Computed values

Calculations on AuHgAg2F8 [P-1] with DFT-r2SCAN yield a sizes of spin moments (with spin-orbit coupling, Ag) of 0.30 μB and a net spin moment (with spin-orbit coupling) of 0.98 μB per formula unit.
Calculations on U2CuSb4 [P-4m2] with DFT-r2SCAN yield a sizes of spin moments (with spin-orbit coupling, U) of 2.29 μB.
Calculations on Pu4PS3 [I4/mmm] with DFT-r2SCAN yield a sizes of spin moments (with spin-orbit coupling, Pu) of 4.68 μB.
Calculations on Tl4UTe5 [I4/m] with r2SCAN+rVV10 yield a sizes of spin moments (with spin-orbit coupling, U) of 1.89 μB and a net spin moment (with spin-orbit coupling) of 1.63 μB per formula unit.
With DFT-r2SCAN, we obtain for Ir15Fe4Mn [P4/mmm] a sizes of spin moments (with spin-orbit coupling, Mn) of 3.39 μB and a sizes of spin moments (with spin-orbit coupling, Fe) of 3.21 μB.
Calculations on U2AuK2Se6 [C2/m] with r2SCAN+rVV10 yield a sizes of spin moments (with spin-orbit coupling, U) of 1.56 μB.
With DFT-r2SCAN, we obtain for In3Ti4Hf [P4/mmm] a sizes of spin moments (with spin-orbit coupling, Ti) of 0.78 μB.
With DFT-r2SCAN, we obtain for Ir4CoFe [Cmc21] a sizes of spin moments (with spin-orbit coupling, Fe) of 3.08 μB and a sizes of spin moments (with spin-orbit coupling, Co) of 1.84 μB.
With DFT-r2SCAN, we obtain for AlTiPt2 [C2/m] a sizes of spin moments (with spin-orbit coupling, Ti) of 0.46 μB.
Calculations on SnCo2U2 [P4/mbm] with DFT-r2SCAN yield a sizes of spin moments (with spin-orbit coupling, U) of 1.61 μB, a sizes of spin moments (with spin-orbit coupling, Co) of 0.85 μB and a net spin moment (with spin-orbit coupling) of 2.55 μB per formula unit.
Calculations on CsCuPaSe3 [Cmcm] with r2SCAN+rVV10 yield a sizes of spin moments (with spin-orbit coupling, Pa) of 0.89 μB.
Calculations on MgZr2Ir9 [P4/mmm] with DFT-r2SCAN yield a sizes of spin moments (with spin-orbit coupling, Ir) of 0.00 μB.
Calculations on PuSr2TlBr8 [P2/m] with r2SCAN+rVV10 yield a sizes of spin moments (with spin-orbit coupling, Pu) of 4.64 μB and a net spin moment (with spin-orbit coupling) of 4.86 μB per formula unit.
With DFT-r2SCAN, we obtain for Am2SrRaO6 [P21/m] a sizes of spin moments (with spin-orbit coupling, Am) of 4.40 μB.
With DFT-r2SCAN, we obtain for Sn4VHf [I4/mcm] a sizes of spin moments (with spin-orbit coupling, Hf) of 0.24 μB, a sizes of spin moments (with spin-orbit coupling, V) of 1.41 μB and a net spin moment (with spin-orbit coupling) of 0.94 μB per formula unit.
Calculations on UTlTeO6 [Imma] with DFT-r2SCAN yield a sizes of spin moments (with spin-orbit coupling, U) of 0.82 μB.
Calculations on PtNi2Co5 [Pmmn] with DFT-r2SCAN yield a sizes of spin moments (with spin-orbit coupling, Co) of 2.00 μB, a sizes of spin moments (with spin-orbit coupling, Ni) of 0.78 μB, a sizes of spin moments (with spin-orbit coupling, Pt) of 0.40 μB and a net spin moment (with spin-orbit coupling) of 11.09 μB per formula unit.
With DFT-r2SCAN, we obtain for RuTlKF6 [I-4m2] a sizes of spin moments (with spin-orbit coupling, Ru) of 1.14 μB.
With r2SCAN+rVV10, we obtain for PuMg2Cs3Cl9 [P-3m1] a sizes of spin moments (with spin-orbit coupling, Pu) of 5.25 μB and a net spin moment (with spin-orbit coupling) of 5.87 μB per formula unit.
With DFT-r2SCAN, we obtain for PtNi6V [P-6m2] a sizes of spin moments (with spin-orbit coupling, V) of 0.94 μB, a sizes of spin moments (with spin-orbit coupling, Ni) of 0.30 μB, a sizes of spin moments (with spin-orbit coupling, Pt) of 0.19 μB and a net spin moment (with spin-orbit coupling) of 0.76 μB per formula unit.
Calculations on HfZr2Zn2 [P4/mbm] with DFT-r2SCAN yield a sizes of spin moments (with spin-orbit coupling, Hf) of 0.29 μB and a net spin moment (with spin-orbit coupling) of 1.18 μB per formula unit.
Calculations on Os7Yb4Ge6 [Im-3m] with DFT-r2SCAN yield a sizes of spin moments (with spin-orbit coupling, Yb) of 0.34 μB.
With DFT-r2SCAN, we obtain for YBiRuO6 [P-31c] a sizes of spin moments (with spin-orbit coupling, Ru) of 1.26 μB and a net spin moment (with spin-orbit coupling) of 2.09 μB per formula unit.
Calculations on NiMgPbF6 [P-31c] with r2SCAN+U yield a sizes of spin moments (with spin-orbit coupling, Ni) of 1.75 μB.
With r2SCAN+U+rVV10, we obtain for CrTl3Br6 [P21/c] a sizes of spin moments (with spin-orbit coupling, Cr) of 2.92 μB and a net spin moment (with spin-orbit coupling) of 3.00 μB per formula unit.
With r2SCAN+rVV10, we obtain for EuSr2Na3Sb2As [Amm2] a sizes of spin moments (with spin-orbit coupling, Eu) of 6.88 μB and a net spin moment (with spin-orbit coupling) of 6.98 μB per formula unit.
With r2SCAN+rVV10, we obtain for UTl2KCl8 [P2/m] a sizes of spin moments (with spin-orbit coupling, U) of 1.00 μB and a net spin moment (with spin-orbit coupling) of 0.93 μB per formula unit.
Calculations on Mn2SnV3(PO4)6 [P1] with r2SCAN+U yield a sizes of spin moments (with spin-orbit coupling, Mn) of 4.31 μB.
With r2SCAN+rVV10, we obtain for MnGeTe4 [P2/m] a sizes of spin moments (with spin-orbit coupling, Mn) of 3.47 μB and a net spin moment (with spin-orbit coupling) of 2.92 μB per formula unit.
With DFT-r2SCAN, we obtain for CrCmOTe2 [C2/m] a sizes of spin moments (with spin-orbit coupling, Cm) of 6.21 μB.
With r2SCAN+U, we obtain for NiU2O6 [P321] a sizes of spin moments (with spin-orbit coupling, Ni) of 1.69 μB, a sizes of spin moments (with spin-orbit coupling, U) of 0.87 μB and a net spin moment (with spin-orbit coupling) of 0.67 μB per formula unit.
Calculations on PuPb2O5 [C2/m] with DFT-r2SCAN yield a sizes of spin moments (with spin-orbit coupling, Pu) of 1.68 μB.